First-principles data

r2SCAN predicts that Sc2IrRu3As4 [C222] has a density of 8.776 g/cm³, a mean distance to the nearest neighbour of 2.542 Å, a lattice constant a of 5.804 Å, a lattice constant b of 9.936 Å, a lattice constant c of 5.808 Å and a mean distance from Ru to its 4 nearest neighbours of 2.402 Å.
HSE06 gives ScNaNb2O7 [C2] a density of 3.796 g/cm³, a mean distance to the nearest neighbour of 1.903 Å, a lattice constant a of 6.628 Å, a lattice constant b of 9.208 Å, a lattice constant c of 5.348 Å and a β of the conventional cell of 101.4 °.
r2SCAN gives Cs4K4TeSe3 [I4mm] a density of 3.462 g/cm³, a mean distance to the nearest neighbour of 3.413 Å, a lattice constant a of 7.609 Å, a lattice constant c of 17.44 Å, a mean distance from Se to its 9 nearest neighbours of 3.634 Å and a mean distance from Te to its 9 nearest neighbours of 3.707 Å.
PBEsol gives Zn4Ga6Al5In [C2/m] a density of 5.750 g/cm³, a mean distance to the nearest neighbour of 2.771 Å, a lattice constant a of 5.785 Å, a lattice constant b of 16.13 Å, a lattice constant c of 5.761 Å and a β of the conventional cell of 93.04 °.
r2SCAN+D3(BJ) gives InAl5Te3Se3 [Cm] a density of 4.119 g/cm³, a mean distance to the nearest neighbour of 2.533 Å, a lattice constant a of 17.47 Å, a lattice constant b of 3.960 Å, a lattice constant c of 10.58 Å and a β of the conventional cell of 106.7 °.
HSE06 gives CaPb4Te4Se [I4/m] a density of 7.296 g/cm³, a mean distance to the nearest neighbour of 3.128 Å, a lattice constant a of 10.15 Å, a lattice constant c of 6.443 Å, a mean distance from Te to its 6 nearest neighbours of 3.235 Å and a mean distance from Se to its 6 nearest neighbours of 3.135 Å.
r2SCAN predicts that InGaNb2O8 [P2] has a density of 6.055 g/cm³, a mean distance to the nearest neighbour of 1.935 Å, a lattice constant a of 4.725 Å, a lattice constant b of 5.712 Å, a lattice constant c of 5.064 Å and a β of the conventional cell of 90.19 °.
r2SCAN+D3(BJ) predicts that Ta4Se9S3 [Pm] has a density of 7.643 g/cm³, a mean distance to the nearest neighbour of 2.572 Å, a lattice constant a of 9.622 Å, a lattice constant b of 3.476 Å, a lattice constant c of 10.37 Å and a β of the conventional cell of 106.5 °.
r2SCAN predicts that Sr2BaCa3N2Sb2 [Fmmm] has a density of 4.446 g/cm³, a mean distance to the nearest neighbour of 2.725 Å, a lattice constant a of 9.810 Å, a lattice constant b of 10.29 Å, a lattice constant c of 10.42 Å and a mean distance from Ca to its 2 nearest neighbours of 2.449 Å.
r2SCAN predicts that Zr3Ni4Si3Ge [Imm2] has a density of 7.003 g/cm³, a mean distance to the nearest neighbour of 2.456 Å, a lattice constant a of 3.864 Å, a lattice constant b of 12.76 Å, a lattice constant c of 6.399 Å and a mean distance from Ge to its 6 nearest neighbours of 2.616 Å.
HSE06 gives SrCaTi2F12 [R-3m] a density of 3.677 g/cm³, a mean distance to the nearest neighbour of 1.955 Å, a lattice constant a of 7.102 Å, a lattice constant c of 14.00 Å, a mean distance from Sr to its 12 nearest neighbours of 2.793 Å and a mean distance from Ca to its 12 nearest neighbours of 2.629 Å.
r2SCAN predicts that V2NiPt3Si6 [Fmm2] has a density of 8.246 g/cm³, a mean distance to the nearest neighbour of 2.395 Å, a lattice constant a of 8.034 Å, a lattice constant b of 8.049 Å, a lattice constant c of 11.39 Å and a mean distance from Ni to its 8 nearest neighbours of 2.369 Å.
PBEsol predicts that Ba2Co3O5 [Immm] has a density of 6.757 g/cm³, a mean distance to the nearest neighbour of 2.073 Å, a lattice constant a of 3.835 Å, a lattice constant b of 3.882 Å, a lattice constant c of 17.55 Å and a mean distance from Ba to its 8 nearest neighbours of 2.822 Å.
PBEsol gives MgLiCuSiSTe3 [P1] a density of 4.348 g/cm³, a mean distance to the nearest neighbour of 2.387 Å, a lattice constant a of 5.977 Å, a lattice constant b of 5.992 Å, a lattice constant c of 7.037 Å and a mean distance from Cu to its 4 nearest neighbours of 2.487 Å.
r2SCAN predicts that Y4N2Br3Cl3 [Cm] has a density of 4.047 g/cm³, a mean distance to the nearest neighbour of 2.542 Å, a lattice constant a of 16.77 Å, a lattice constant b of 3.844 Å, a lattice constant c of 10.99 Å and a β of the conventional cell of 122.3 °.
PBEsol gives AgAu5Sn4Sb4 [P-1] a density of 10.23 g/cm³, a mean distance to the nearest neighbour of 2.740 Å, a lattice constant a of 6.720 Å, a lattice constant b of 6.795 Å, a lattice constant c of 8.474 Å and a mean distance from Au to its 7 nearest neighbours of 2.825 Å.
r2SCAN predicts that Ta2W4GaB7 [C2] has a density of 13.92 g/cm³, a mean distance to the nearest neighbour of 2.053 Å, a lattice constant a of 4.550 Å, a lattice constant b of 14.34 Å, a lattice constant c of 4.546 Å and a β of the conventional cell of 91.73 °.
r2SCAN+rVV10 gives NaLiReI6 [P312] (remark: not the ground state) a density of 5.151 g/cm³, a mean distance to the nearest neighbour of 2.808 Å, a lattice constant a of 7.291 Å, a lattice constant c of 6.845 Å, a mean distance from Li to its 6 nearest neighbours of 2.957 Å and a mean distance from Na to its 6 nearest neighbours of 3.086 Å.
r2SCAN predicts that Ga2Mg5Bi [I4/mmm] has a density of 4.553 g/cm³, a mean distance to the nearest neighbour of 3.113 Å, a lattice constant a of 6.253 Å, a lattice constant c of 8.767 Å, a mean distance from Bi to its 12 nearest neighbours of 3.118 Å and a mean distance from Mg to its 12 nearest neighbours of 3.118 Å.
PBEsol gives gadolinium orthogallate [C2/m] a density of 7.216 g/cm³, a mean distance to the nearest neighbour of 2.025 Å, a lattice constant a of 11.40 Å, a lattice constant b of 3.277 Å, a lattice constant c of 6.935 Å and a β of the conventional cell of 102.4 °.
r2SCAN gives Cu2SeTe [I-42d] a density of 6.180 g/cm³, a mean distance to the nearest neighbour of 2.401 Å, a lattice constant a of 5.649 Å, a lattice constant c of 11.24 Å and a mean distance from Cu to its 4 nearest neighbours of 2.445 Å.
r2SCAN predicts that Sc8Si4TeSe3 [R-3m] has a density of 4.075 g/cm³, a mean distance to the nearest neighbour of 2.722 Å, a lattice constant a of 7.780 Å, a lattice constant c of 19.51 Å, a mean distance from Te to its 6 nearest neighbours of 2.891 Å and a mean distance from Se to its 6 nearest neighbours of 2.833 Å.
HSE06 predicts that Na3Ag2AuC6 [C2/m] has a density of 4.049 g/cm³, a mean distance to the nearest neighbour of 1.808 Å, a lattice constant a of 11.85 Å, a lattice constant b of 5.349 Å, a lattice constant c of 7.526 Å and a β of the conventional cell of 107.9 °.
r2SCAN predicts that TaPd9InGa [I4/mmm] has a density of 12.01 g/cm³, a mean distance to the nearest neighbour of 2.750 Å, a lattice constant a of 5.581 Å, a lattice constant c of 23.50 Å, a mean distance from Ga to its 12 nearest neighbours of 2.771 Å and a mean distance from In to its 12 nearest neighbours of 2.799 Å.